DFT results

With DFT-HSE06, we obtain for the (La_Hf + Ta_Hf) complex in monoclinic hafnium dioxide [P2_1/c] (charge -1, spin 1/2, about C1 symmetry, nucleus: O with 1 Hf at 2.01 Å, 1 Ta at 2.02 Å and 1 La at 2.40 Å, 2.02 Å from the atom with the most spin) a net p spin on the atom (in its PAW sphere) of 0.004 electrons.

Calculations on Si on Zr's site next to a vacancy of O in monoclinic ZrO2 [P21/c] (charge -1, spin 1/2, on the O site with 3 Zr at a mean 2.09 Å, about C1 symmetry, nucleus: O with 1 Si at 1.72 Å and 2 Zr at 2.11 to 2.15 Å, 1.72 Å from the atom with the most spin) with DFT-HSE06 yield a net p spin on the atom (in its PAW sphere) of 0.003 electrons.

Calculations on the (Zn_Al + v_O) complex in sapphire (aluminium oxide) (charge +2, spin 1/2, about C1 symmetry, nucleus: O with 3 Al at 1.87 to 2.02 Å and 1 Zn at 2.00 Å, with the most spin) with DFT-HSE06 yield a net p spin on the atom (in its PAW sphere) of 0.179 electrons.